orthorhombic V4MoCr3 in Pmmm by DFT-r2SCAN -> field gradient Vzz (Mo) -2.63 ×10²¹ V/m², field gradient's asymmetry (Mo) 0.72, quadrupole coupling size (Mo) 1.40 MHz, highest NQR line (Mo) 0.387 MHz
LiCuCdF6 in P-31c by DFT-r2SCAN -> field gradient Vzz (Li) -0.016 ×10²¹ V/m², field gradient's asymmetry (Li) 0.00, quadrupole coupling size (Li) 0.016 MHz, highest NQR line (Li) 0.008 MHz, field gradient Vzz (Cu) -0.032 ×10²¹ V/m², field gradient's asymmetry (Cu) 0.00
triclinic C9H13Cl2N3O4PtS in P-1 by r2SCAN+rVV10 -> field gradient Vzz (S) -8.43 ×10²¹ V/m², field gradient's asymmetry (S) 0.66, quadrupole coupling size (S) 14.1 MHz, highest NQR line (S) 7.57 MHz
rhombohedral NaBa3NbS6 in R-3c by r2SCAN+rVV10 -> field gradient Vzz (Na) -0.79 ×10²¹ V/m², field gradient's asymmetry (Na) 0.00, quadrupole coupling size (Na) 1.99 MHz, highest NQR line (Na) 0.994 MHz, field gradient Vzz (Ba) -7.06 ×10²¹ V/m², field gradient's asymmetry (Ba) 0.56
orthorhombic V15Mo in Cmmm by DFT-r2SCAN -> field gradient Vzz (Mo) -0.75 ×10²¹ V/m², field gradient's asymmetry (Mo) 0.68, quadrupole coupling size (Mo) 0.397 MHz, highest NQR line (Mo) 0.111 MHz
Na2InGa3I6 in C2/m by r2SCAN+rVV10 -> field gradient Vzz (Na) -0.171 ×10²¹ V/m², field gradient's asymmetry (Na) 0.08, quadrupole coupling size (Na) 0.430 MHz, highest NQR line (Na) 0.215 MHz, field gradient Vzz (In) 1.94 ×10²¹ V/m², field gradient's asymmetry (In) 0.52
monoclinic LiGe2O2(AsO4) in C2/c by DFT-r2SCAN -> field gradient Vzz (Li) -0.069 ×10²¹ V/m², field gradient's asymmetry (Li) 0.33, quadrupole coupling size (Li) 0.066 MHz, highest NQR line (Li) 0.034 MHz, field gradient Vzz (Ge) -5.87 ×10²¹ V/m², field gradient's asymmetry (Ge) 0.49
monoclinic BaAu2BiP in P21/m by r2SCAN+rVV10 -> field gradient Vzz (Ba) -5.60 ×10²¹ V/m², field gradient's asymmetry (Ba) 0.38, quadrupole coupling size (Ba) 32.0 MHz, highest NQR line (Ba) 16.4 MHz, field gradient Vzz (Bi) -65.2 ×10²¹ V/m², field gradient's asymmetry (Bi) 0.21
monoclinic Ca8RhAg2 in C2/m by DFT-r2SCAN -> field gradient Vzz (Rh) -4.04 ×10²¹ V/m², field gradient's asymmetry (Rh) 0.31, field gradient Vzz (Ag) 2.63 ×10²¹ V/m², field gradient's asymmetry (Ag) 0.92
rhombohedral Li2SnBr6 in R-3 by r2SCAN+rVV10 -> field gradient Vzz (Li) 0.00 ×10²¹ V/m², field gradient Vzz (Sn) 0.21 ×10²¹ V/m², field gradient's asymmetry (Sn) 0.00, field gradient Vzz (Br) 34.9 ×10²¹ V/m², field gradient's asymmetry (Br) 0.05, quadrupole coupling size (Br) 261 MHz
triclinic NiCr5S8 in P-1 by DFT-r2SCAN -> field gradient Vzz (Ni) -4.73 ×10²¹ V/m², field gradient's asymmetry (Ni) 0.17, quadrupole coupling size (Ni) 18.5 MHz, highest NQR line (Ni) 9.31 MHz
cubic La2ZnSe4 in Fd-3m by r2SCAN+rVV10 -> field gradient Vzz (La) 5.76 ×10²¹ V/m², field gradient's asymmetry (La) 0.00, quadrupole coupling size (La) 28.7 MHz, highest NQR line (La) 6.15 MHz, field gradient Vzz (Zn) 0.00 ×10²¹ V/m², field gradient Vzz (Se) 15.9 ×10²¹ V/m²